Simulation summary

crystal	symmetry	system	method	remark	result
m-ZrO₂	-	Sr_Zr, N↑ − N↓ equivalent to 1 μB at q = +1 and 0 μB at q = 0	r2SCAN	the same atoms are lower as another defect; the host also self-traps holes; from an extrapolated curve; such barriers missed their lab check, and real ones can be far lower	classical barrier to hole trapping by the defect in charge state 0, from configuration-coordinate curves 0.16 eV; Eb (Marcus), hole capture, q = 0 0.18 eV
wurtzite AlN	P6₃mc	C_Al, N↑ − N↓ equivalent to 1 μB at q = 0 and 0 μB at q = -1	HISS	from an extrapolated curve; such barriers missed their lab check, and real ones can be far lower	classical barrier to hole trapping by the defect in charge state -1, from configuration-coordinate curves 1.47 eV
4H-SiC	-	vanadium replacing silicon next to chlorine replacing carbon, on h-site C and h-site Si, spin moment 2 μB for charge 0 and 3 μB for charge -1, metastable state at charge 0	r2SCAN	the spin is unsure; depends on the cell's size; such barriers missed their lab check, and real ones can be far lower	ΔEb for electron capture, q = 0 (classical, from potential energy curves along the configuration coordinate) 0.01 eV; electron capture barrier from Marcus theory (initial charge state 0) 0.01 eV
rutile (TiO₂)	-	Ru_Ti, total magnetization (μB): 3 for q = +1, 2 for q = 0, metastable minimum for q = +1	DD-r²SCAN	depends on the cell's size; the host also self-traps holes; such barriers missed their lab check, and real ones can be far lower	classical barrier to hole trapping by the defect in charge state 0, from configuration-coordinate curves 0.25 eV; Eb (Marcus), hole capture, q = 0 0.23 eV
zincblende GaSb	F4̄3m	V_Ga, N↑ − N↓ equivalent to 1 μB at q = -2 and 0 μB at q = -3	HISS	such barriers missed their lab check, and real ones can be far lower	ΔEb for electron capture, q = -2 (classical, from potential energy curves along the configuration coordinate) 0.12 eV; electron capture barrier from Marcus theory (initial charge state -2) 0.26 eV; Eb (Marcus), hole capture, q = -3 0.35 eV
B4 ZnO	-	Te_O, total magnetization (μB): 0 for q = +4, 1 for q = +3, metastable minimum for q = +3	r2SCAN	the same atoms are lower as another defect; one charge is never the lowest (negative U); an unsure charge correction; one vibration describes it poorly; one charge would lose its carrier to a band; such barriers missed their lab check, and real ones can be far lower	classical barrier to hole trapping by the defect in charge state +3, from configuration-coordinate curves 0.79 eV
baddeleyite-type HfO₂	-	Ti_Hf-Mg_Hf, total magnetization (μB): 0 for q = 0, 1 for q = -1, metastable minimum for q = -1	r2SCAN	one charge is never the lowest (negative U); the carrier moves to other atoms on the way, and a lower barrier may exist; one vibration describes it poorly; such barriers missed their lab check, and real ones can be far lower	ΔEb for electron capture, q = 0 (classical, from potential energy curves along the configuration coordinate) 0.19 eV
HfZrO₄	Pc	Ta_Hf, N↑ − N↓ equivalent to 1 μB at q = 0 and 2 μB at q = -1	HISS	such barriers missed their lab check, and real ones can be far lower	ΔEb for electron capture, q = 0 (classical, from potential energy curves along the configuration coordinate) 0.01 eV; electron capture barrier from Marcus theory (initial charge state 0) 0.01 eV
rutile GeO₂	P4₂/mnm	N_O, total magnetization (μB): 0 for q = +5, 1 for q = +4, metastable minimum for q = +4	DD-r²SCAN	it has rearranged away from the named sites; the same atoms are lower as another defect; an unsure charge correction; from an extrapolated curve; such barriers missed their lab check, and real ones can be far lower	ΔEb for electron capture, q = +5 (classical, from potential energy curves along the configuration coordinate) 0.04 eV; electron capture barrier from Marcus theory (initial charge state +5) 0.02 eV; Eb (Marcus), hole capture, q = +4 0.40 eV
rhombohedral LaAlO3	R-3c	Sb on Al's site, net spin 1 μB at charge +1 and 0 μB at charge 0	r2SCAN	one charge is never the lowest (negative U); such barriers missed their lab check, and real ones can be far lower	ΔEb for electron capture, q = +1 (classical, from potential energy curves along the configuration coordinate) 0.05 eV; classical barrier to hole trapping by the defect in charge state 0, from configuration-coordinate curves 0.81 eV
wurtzite GaN	P63mc	P on N's site next to a vacancy of N, net spin 1 μB at charge +2 and 0 μB at charge +1	r2SCAN	one charge is never the lowest (negative U); one charge would lose its carrier to a band; from an extrapolated curve; such barriers missed their lab check, and real ones can be far lower	ΔEb for electron capture, q = +2 (classical, from potential energy curves along the configuration coordinate) 0.89 eV; electron capture barrier from Marcus theory (initial charge state +2) 1.30 eV; Eb (Marcus), hole capture, q = +1 0.23 eV
InGaZnO₄	P2/m	N_O-Li_Zn, cation-ordered structure, O site coordinated by 2 Ga + 2 Zn, average distance 1.99 Å, total magnetic moment 1 μB for q = +3 and 2 μB for q = +2, metastable configuration for q = +2	HSE06	one charge is never the lowest (negative U); from an extrapolated curve; such barriers missed their lab check, and real ones can be far lower	ΔEb for electron capture, q = +3 (classical, from potential energy curves along the configuration coordinate) 0.08 eV; electron capture barrier from Marcus theory (initial charge state +3) 0.10 eV; Eb (Marcus), hole capture, q = +2 0.26 eV